Calculated properties

At the r²SCAN-D4//ωB97X-D3(BJ) level, gaseous PdCp2 (name: bis(cyclopentadienyl)palladium) (remark: a ground state's spin is unsure) shows a singlet–triplet electronic energy gap (E_S − E_T) of 0.10 eV.